[DFT (PBEsol)] Zr₄Ru₇Si₂Sb₂ in Cmm2: bulk modulus B_0 = 209 GPa
[r2SCAN+rVV10] ZnBe₄Se₄S in P2₁: total magnetic moment per atom = 0.00 Bohr magnetons per atom
[r2SCAN+rVV10] RePt2 in P-3m1: enthalpy of formation = -0.07 eV atom⁻¹
[DFT (r2SCAN)] Ir₅Pt₂ in R3̄m: shear elastic modulus = 150 GPa, modulus of elasticity = 393 GPa
[DFT (r2SCAN)] RbBaAu₃ in Cmcm: total magnetic moment per atom = 0.00 Bohr magnetons per atom
[DFT (r2SCAN)] Rb₂HgH₄ in P2₁/m: bulk modulus B_0 = 8 GPa
[DFT (r2SCAN)] AcAl2 in P6/mmm, neutral Al vacancy: E_vac (most electronegative element) = 2.02 eV, total magnetic moment change ΔM upon vacancy formation = 0.00 Bohr magnetons
[DFT (r2SCAN)] ω-Zr: mass density = 6.55 g/cm³, formation energy ΔE_cp relative to the most competing phases = 0 meV/atom, cohesive energy E_c = 5.69 eV atom⁻¹, total DOS at the Fermi energy = 0.87 per eV per atom; vs experiment: density 6.59 g/cm³ (ω); Zr (P63/mmc): cohesive energy 611 kJ/mol (298 K)
[hybrid DFT (HSE06)] Zn₅NiS₅ in I4̄: enthalpy of formation = -0.71 eV atom⁻¹
[HSE06, as a correction to r2SCAN+rVV10] AlTi₄Ge₂AsO₁₆(001) slab in Pmma: ionization energy (HSE06) = 8.75 eV, EA (HSE06, most stable surface) = 5.96 eV
[DFT (PBEsol)] CsMgMnSbO6 in P-1: enthalpy of formation = -1.90 eV atom⁻¹
[r2SCAN+rVV10] PbSn₃Te₄ in Pm3̄m: bulk modulus B_0 = 46 GPa